Compound & Symmetry & Case & Functional & Remark & Defect formation energy [eV] \\
\hline
orthorhombic Mo$_{2}$IrRh$_{5}$ intermetallic & Amm2 & neutral Rh$_{Ir}$ defect, 32-atom cell, chemical potentials of the pure elements & r2SCAN meta-GGA & - & 0.17 \\
hexagonal Hf$_{3}$C$_{2}$Sb & P6$_{3}$/mmc & neutral Sb$_{Hf}$ defect (3-fold site), 48-atom cell, chemical potentials of the pure elements & MACE-MPA-0 (machine-learned potential) & - & 4.12 \\
monoclinic ZnN$_{2}$H$_{4}$Te & P2$_{1}$ & neutral V$_{H}$ defect (site 3 of 4), 32-atom cell, chemical potentials of the pure elements & DFT (PBEsol) & - & 1.90 \\
monoclinic tantalum tungsten molybdenum nitride (Ta$_{2}$W$_{3}$MoN$_{6}$) & Cm & neutral W$_{Ta}$ defect (site 2 of 2), 36-atom cell, chemical potentials of the pure elements & MS0 & doubtful: it includes the strain energy of another functional's geometry & 2.20 \\
orthorhombic gallium aluminum phosphide (GaAl$_{3}$P$_{4}$) & Amm2 & neutral V$_{Al}$ defect (site 2 of 2), 32-atom cell, chemical potentials of the pure elements & DFT (PBEsol) & - & 5.02 \\
Ti4N3 & Cmmm & neutral Ti interstitial, 28-atom cell, N-rich & DFT-LDA & doubtful: it includes the strain energy of another functional's geometry & 9.44 \\
trigonal silver manganese selenide (AgMnSe$_{2}$) & P$\bar{3}$m1 & neutral Mn$_{Ag}$ defect, 36-atom cell, chemical potentials of the pure elements & PET-OMat-S (machine-learned potential) & - & -0.30 \\
tetragonal La$_{2}$Rh$_{4}$Ge$_{3}$Si & P$\bar{4}$m2 & neutral V$_{La}$ defect, 30-atom cell, chemical potentials of the pure elements & SOGGA & doubtful: it includes the strain energy of another functional's geometry & 4.95 \\
monoclinic lanthanum dititanate & C2/m & neutral V$_{O}$ defect (site 1 of 3), 33-atom cell, chemical potentials of the pure elements & MACE-MPA-0 (machine-learned potential) & - & 6.25 \\
orthorhombic zirconium tungsten nitride (Zr$_{3}$WN$_{6}$) & Cmc2$_{1}$ & neutral V$_{N}$ defect (site 3 of 4), 40-atom cell, chemical potentials of the pure elements & HSE06 hybrid DFT & doubtful: it includes the strain energy of another functional's geometry & 2.86 \\
triclinic lead tin sulfide (Pb$_{3}$SnS$_{4}$) & P$\bar{1}$ & neutral S$_{Sn}$ defect, 32-atom cell, chemical potentials of the pure elements & r2SCAN+SOC & doubtful: it includes the strain energy of another functional's geometry & 1.23 \\
monoclinic AlAsSe$_{3}$ & C2/m & neutral Ar$_{i}$ defect, 30-atom cell, chemical potentials of the pure elements & DFT-LDA & doubtful: it includes the strain energy of another functional's geometry & 0.37 \\
orthorhombic Cd$_{6}$S$_{5}$Se & C222 & neutral Se$_{S}$ defect (site 2 of 3), 24-atom cell, chemical potentials of the pure elements & DFT (PBEsol) & - & 0.18 \\
rhombohedral lanthanum cobalt copper oxide (La$_{2}$CoCuO$_{6}$) & R$\bar{3}$ & neutral Co$_{Cu}$ defect, 40-atom cell, chemical potentials of the pure elements & DFT (PBEsol) & - & -1.00 \\
tetragonal BaSrZn$_{2}$ intermetallic & P4/mmm & neutral Sr$_{Ba}$ defect, 32-atom cell, chemical potentials of the pure elements & MACE-MPA-0 (machine-learned potential) & - & -0.02 \\
cubic yttrium indium oxide (Y$_{6}$In$_{2}$O) & Fm$\bar{3}$m & neutral V$_{In}$ defect, 36-atom cell, chemical potentials of the pure elements & DFT (PBEsol) & doubtful & 3.92 \\
tetragonal MgLa$_{2}$Pt$_{3}$Sn$_{4}$ intermetallic & P$\bar{4}$m2 & neutral V$_{Pt}$ defect (4-fold site), 30-atom cell, chemical potentials of the pure elements & HSE06 hybrid DFT & doubtful: it includes the strain energy of another functional's geometry & 2.51 \\
SrCa4Ag2 & P21/m & neutral Ca vacancy (3-fold site), 28-atom cell, from the pure elements & MACE-MPA-0 (machine-learned potential) & - & 1.18 \\
LiFeTi2O6 & R3 & neutral O vacancy (site 1 of 2), 40-atom cell, from the pure elements & r2SCAN meta-GGA & not the ground state & 4.53 \\
monoclinic gold antimonide (Au$_{3}$Sb$_{2}$) & P2$_{1}$/c & neutral Sb$_{Au}$ defect (4-fold site), 30-atom simulation cell, Sb-rich chemical potentials & HSE06 hybrid DFT & doubtful: it includes the strain energy of another functional's geometry & 0.63 \\
hexagonal Au$_{6}$AgSn intermetallic & P$\bar{6}$m2 & neutral Ag$_{i}$ defect, 24-atom cell, chemical potentials of the pure elements & rev-vdW-DF2 & doubtful: it includes the strain energy of another functional's geometry & 2.44 \\
tetragonal calcium palladium antimonide (Ca$_{2}$Pd$_{3}$Sb$_{4}$) & I4/mmm & neutral V$_{Pd}$ defect (site 2 of 3), 36-atom cell, chemical potentials of the pure elements & SevenNet-0 (machine-learned potential) & - & 0.82 \\
Pt$_{4}$S$_{3}$Se$_{5}$ & - & neutral V$_{Se}$ defect (site 3 of 5) in a sheet, 36-atom cell, chemical potentials of the pure elements & rev-vdW-DF2 & - & 2.04 \\
Ti3TaNb2Ru6 & P-3m1 & neutral Ti vacancy (site 2 of 2), 36-atom cell, from the pure elements & DFT (PBEsol) & - & 1.97 \\